Computed values

r2SCAN run on DyPdGa2 (Cmcm) finished: states at the Fermi level = 0.38 per eV per atom
r2SCAN run on Nb6InSb (niobium indium antimonide) (Pm-3) finished: formation energy = -0.2 eV per atom
r2SCAN shifted to the HSE06 gap run on NaRuO4 (I41/a) finished: theoretical onset above band gap = 0.38 eV, onset of direct absorption at 10 per μm = 1.80 eV, direct absorption at 589 nm = 0.97 per μm, efficiency of an ideal solar cell 0.5 μm thick by direct absorption = 11.6 %
r2SCAN run on MgRuGe (magnesium ruthenium germanide) (P4/nmm) finished: states at the Fermi level = 0.31 per eV per atom
r2SCAN shifted to the HSE06 gap run on CsH2PO3 (cesium dihydrogen phosphite) (P21/c) finished: onset of direct absorption at 1 per μm = 7.94 eV, theoretical onset above band gap = 0.03 eV, onset of direct absorption at 10 per μm = 8.19 eV, direct absorption at 589 nm = 0.00 per μm, efficiency of an ideal solar cell 0.5 μm thick by direct absorption = 0.0 %
r2SCAN run on intermetallic Mg5Ir2Cu (Pbam) finished: permittivity at 633 nm (ε1) = -8.2, permittivity at 633 nm (ε2) = 15
r2SCAN run on Sc2Pd2Ga3Ge (scandium palladium gallium germanide) (Cm) finished: elastic constant (C44) = 83.0 GPa, elastic constant (C55) = 72.5 GPa, elastic constant (C66) = 43.5 GPa, elastic constant (C15) = -0.2 GPa, elastic constant (C25) = 3.6 GPa, elastic constant (C35) = 2.1 GPa
r2SCAN run on MgGaN (P4/nmm) finished: interband ε2 (0.5 eV) = 11, interband ε2 (0.75 eV) = 4.3, interband ε2 (1 eV) = 1.7, interband ε2 (1.25 eV) = 1.1, interband ε2 (1.5 eV) = 0.83, interband ε2 (2 eV) = 1.5
r2SCAN+rVV10 run on C8H5NiS5 (P21) finished: nearest neighbours (C–H) = 1.08 Å, nearest neighbours (C–C) = 1.37 Å, nearest neighbours (C–S) = 1.66 Å, nearest neighbours (Ni–C) = 2.06 Å
r2SCAN+rVV10 run on Cs3SbO4 (Pnma) finished: electrons per atom (filled shells, Cs 5p) = 5.9, band centre from the valence band top (filled shells, Cs 5p) = -6.65 eV, electrons per atom (filled shells, Sb 5s) = 0.7, band centre from the valence band top (filled shells, Sb 5s) = -6.04 eV, electrons per atom (filled shells, Sb 5p) = 1.2, band centre from the valence band top (filled shells, Sb 5p) = -2.62 eV
r2SCAN run on intermetallic YIrGa3 (Pm-3m) finished: field gradient Vzz (Y) = 7.66 ×10²¹ V/m², field gradient's asymmetry (Y) = 0.00
r2SCAN+U run on Ni2ZrSnO6 (nickel zirconium tin oxide) (R3) finished: formation energy = -2.2 eV per atom